Simulation summary

compound & symmetry & case & functional & remark & result & lab value \\
\hline
AgGaSeS & Cc & (010) slab & r2SCAN+rVV10 & - & surface energy σ 0.5 J m-2 & - \\
Pd4GeSi & Pnma & - & r2SCAN meta-GGA & - & lowest E_f (antisite pair) 0.25 eV & - \\
Sc6Mg2C & Fm-3m & (111) slab & r2SCAN meta-GGA & - & vacuum work function 3.9 eV & - \\
delafossite silver indium oxide & R-3m & - & G₀W₀@r2SCAN & - & theoretical difference between the direct and fundamental G0W0 band gaps without excitonic effects 0.89 eV & - \\
RbRe3As2 & C2/m & - & r2SCAN meta-GGA & - & γ (most stable face and termination) 0.23 J m-2; work function of the most stable termination of the lowest-energy surface 1.13 eV & - \\
chalcopyrite copper indium selenide & - & - & HSE06 hybrid DFT & - & theoretical smallest direct band-gap energy Eg,dir 0.75 eV; theoretical band-gap energy (incl. SOC) 0.66 eV & band gap = 1.03 eV, band gap = 1.05 eV (chalcopyrite, p-type) \\
Ag2Ga2SeS3 & C2 & As on Se's site & r2SCAN, against HSE06's band edges & - & donor ionization energy 1.81 eV; acceptor ionization energy 1.06 eV; depth of the deepest CTL from the closest band edge 0.97 eV & - \\
Y2ScN3 & C2/c & - & HSE06 hybrid DFT & - & heat of formation -1.8 eV atom⁻¹ & - \\
Mn4Co3 & R-3 & - & r2SCAN meta-GGA & - & heat of formation -0.2 eV atom⁻¹ & - \\
VNiAl & Cmcm & - & r2SCAN meta-GGA & - & calculated density 6.07 g/cm³; E_hull (compound itself excluded from the hull) 25 meV/atom; cohesion energy 4.74 eV atom⁻¹; N(EF) 0.73 per eV per atom & - \\
MgCu3 & Pmmn & (012) slab & r2SCAN meta-GGA & - & vacuum work function 3.9 eV & - \\
V2Sb & I4/mmm & no spin & r2SCAN meta-GGA & - & average volume per atom 17 A^3/atom & - \\
monoclinic molybdenum(IV) oxide & P21/c & (10-2) slab & r2SCAN meta-GGA & - & vacuum work function 4.8 eV & MoO2 (P21/c): work function = 5.9 eV (photoemission spectroscopy) \\
SrZn2O3 & Cmc21 & - & r2SCAN+rVV10 & - & bulk modulus 116 GPa & - \\
ordered Zn2Hf0.125Ti0.875O4 & C2/m & (22-1) slab & r2SCAN meta-GGA & - & surface energy σ 1.0 J m-2 & - \\
Rb3In2Bi3 & Cmcm & - & r2SCAN+rVV10 & - & average volume per atom 38 A^3/atom & - \\
MgNb2O6 (magnesium metaniobate) & P21/c & - & r2SCAN meta-GGA & - & calculated density 4.94 g/cm³; E_hull (compound itself excluded from the hull) 85 meV/atom; cohesion energy 6.42 eV atom⁻¹ & MgNb2O6 (magnocolumbite, Pbcn): density = 4.99 g/cm³ \\
chalcopyrite GaAlAs2 & I-42d & (110) surface & RPBE & on (110), next to Al and As & activation barrier Ea for dissociating gaseous H2 on the surface, calculated with the RPBE functional 0.998 eV; transition-state energy ETS for dissociative adsorption of H2 with the RPBE functional 1.00 eV; final-state energy EFS for H2 dissociation (adjacent fragments, RPBE) 0.01 eV & - \\
Pt3ZnB & R-3m & - & r2SCAN meta-GGA & - & heat of formation -0.4 eV atom⁻¹ & - \\
BiInSe3 & Ama2 & - & rev-vdW-DF2 & - & average volume per atom 31 A^3/atom & - \\
Ge4As2Te7 & R-3m & - & r2SCAN+rVV10 & - & average volume per atom 27 A^3/atom & - \\
Ta3Sb & Pm-3n & (221) surface & r2SCAN meta-GGA & - & surface energy σ 2.1 J m-2 & - \\
Cu16Hg7SnGe8S32 & Cm & - & r2SCANh & - & heat of formation -0.4 eV atom⁻¹ & - \\
Mn4FeGa & C2/m & - & DFT (PBEsol) & - & calculated density 8.47 g/cm³; E_hull (compound itself excluded from the hull) 51 meV/atom; N(EF) 0.76 per eV per atom & - \\
Sc2WC2 & C2/c & - & r2SCAN meta-GGA & - & calculated density 7.07 g/cm³; E_hull (compound itself excluded from the hull) -37 meV/atom; cohesion energy 6.82 eV atom⁻¹; N(EF) 0.39 per eV per atom & - \\
Sm2Ti2O7 (samarium dititanate) & Fd-3m & (110) slab & band alignment in G0W0 (on r2SCAN's bands) & 4f levels left out & E_vac − E_VBM at the G0W0 level 7.11 eV; EA (G0W0, most stable surface) 2.32 eV & - \\
InSbSe & P-3m1 & - & r2SCANh & - & theoretical smallest direct band-gap energy Eg,dir 0.81 eV; theoretical band-gap energy (incl. SOC) 0.66 eV; calculated density 5.27 g/cm³; E_hull (compound itself excluded from the hull) 12 meV/atom & - \\
Sc10Te19 & P42/n & - & r2SCAN+rVV10 & - & average volume per atom 26 A^3/atom & - \\
Lu3B5O12 & Pmna & - & HSE06 hybrid DFT & - & theoretical smallest direct band-gap energy Eg,dir 7.24 eV & - \\
Ti3SiN & Cmcm & (011) slab & r2SCAN meta-GGA & - & surface energy σ 2.4 J m-2 & - \\
Mo3MnB4 & Pm & (100) slab & r2SCAN meta-GGA & - & surface energy σ 2.9 J m-2 & - \\
Ti2IrGa3 & P63/mmc & (11-20) slab & r2SCAN meta-GGA & - & vacuum work function 4.6 eV & - \\